Simulation summary

When CdNi2Br6 (P-31m) is calculated with SCAN (remark: doubtful), the electron effective mass m* is 1.95 m0.
When V5RuGe2 (P-4m2) is calculated with DFT (r2SCAN), the unit-cell edge length a is 4.706 Å, the lattice parameter c is 4.758 Å, the ρ$_{calc}$ is 7.895 g/cc and the mean nearest-neighbor separation is 2.420 Å.
When Ga6 Zr1 (Fm$\bar{3}$m) is calculated with hybrid DFT (HSE06), the near-Fermi-level density of states (DOS, window half-width ≈ 0.2 eV) is 0.358 states/eV per atom.
When B4 C1 Cl6 O1 (R3m) ([11$\bar{2}$0], [0001] shear strain component = +4.5%) is calculated with TASK, the calculated band gap E$_g$ is 5.21 eV.
We ran N12 on Fe1 Ga1 Mn1 W1 (P$\bar{4}$2m) and found that its ΔE$_f$ is -0.22 eV atom⁻¹.
We ran HISS on C1 Ge1 Sn1 (Fdd2) and found that its calculated band gap E$_g$ is 0.00 eV.
When Mo1 N2 W1 (P$\bar{6}$m2) is calculated with hybrid DFT (HSE06), the near-Fermi-level density of states (DOS, window half-width ≈ 0.2 eV) is 0.427 states/eV per atom and the ⟨v$_F$⟩ is 7.610 10⁵ m/s.
When SrMgAg2In2 (P-3m1) is calculated with DFT (r2SCAN), the near-Fermi-level density of states (DOS, window half-width ≈ 0.2 eV) is 0.395 states/eV per atom.
When Be3 Cd5 Se6 Te2 (R3m) is calculated with PET-MAD-S 1.6 (machine-learned potential), the Hill shear modulus is 17.74 GPa, the E$_{VRH}$ is 47.51 GPa, the elastic tensor component C$_{11}$ is 66.54 GPa, the elastic tensor component C$_{12}$ is 34.95 GPa, the elastic tensor component C$_{13}$ is 35.22 GPa and the elastic tensor component C$_{33}$ is 111.0 GPa.
We ran mBEEF on Ag1 Hf4 In3 (I4/mmm) ((100) biaxial strain, ε = +2%) and found that its near-Fermi-level density of states (DOS, window half-width ≈ 0.2 eV) is 0.738 states/eV per atom.
When LaNa2BiS4 (P-1) (-2% uniaxial strain along [001]) is calculated with DFT (PBEsol), the directional harmonic mean hole mass ⟨1/m$_h$*⟩⁻¹ is 0.965 m0, the strain energy per atom is 2.024 meV per atom and the stress along the uniaxial loading direction (positive for tension) is -1.294 GPa.
We ran OFR2 on ZrTiNi4Te6 (Pm) and found that its calculated band gap E$_g$ is 0.00 eV.
We ran DFT (PBEsol) on Se1 Te1 (Fm$\bar{3}$m) and found that its near-Fermi-level density of states (DOS, window half-width ≈ 0.2 eV) is 0.520 states/eV per atom, its ⟨v$_F$⟩ is 16.26 10⁵ m/s, its Hill shear modulus is 13.97 GPa, its E$_{VRH}$ is 39.27 GPa, its energy relative to the P1 phase is 56.41 meV per atom and its Poisson's ratio from the Hill-averaged bulk and shear moduli is 0.406.
When O6 Pt1 Sn1 Sr2 (Fm$\bar{3}$m) is calculated with DFT (PBEsol), the B$_0$ is 163 GPa.
When Br6 Rb2 U1 (Fm$\bar{3}$m) is calculated with PBEsol+SOC, the magnetic moment is 0.18 μB per atom.
We ran GW (G0W0@r²SCAN) on Ag1 Sc1 Se2 (C2/m) and found that its calculated band gap E$_g$ is 2.37 eV.